First-principles data

r2SCAN+rVV10 run on Sr2CuO2I [R-3m] finished: net moment = 0.00 μB/atom
r2SCAN+rVV10 run on ZrIn3 [#139] finished: net moment = 0.00 μB/atom
HSE run on Si31Bi [#217] finished: net moment = 0.00 μB/atom
r2SCAN+rVV10 run on Ba2CuO2I [R-3m] finished: net moment = 0.00 μB/atom